- Au2Sn [I4/mmm], (101) surface, thickness t = 13.6 Å: HSE12s near-Fermi-level density of states (DOS, window half-width ≈ 0.2 eV) 0.300 states/eV per atom
- Sc2NiGa [P4/mmm], neutral V_Ni, 32-atom host supercell: DFT-r2SCAN mean radial shift ⟨Δr⟩ of the defect's first neighbours (negative if inward) -0.023 Å, displacement d_max of the most displaced host atom 0.076 Å
- Ta2MoS5Se, isolated sheet: DFT-HSE06 near-Fermi-level density of states (DOS, window half-width ≈ 0.4 eV) 0.472 states/eV per atom
- ScInAlN3 [P2/m], Sn_Al, 1-in-4 replacement: r2SCAN+rVV10+SOC calculated max. energy gap near E_F 0.800 eV, calculated occupied-unoccupied gap 0.000 eV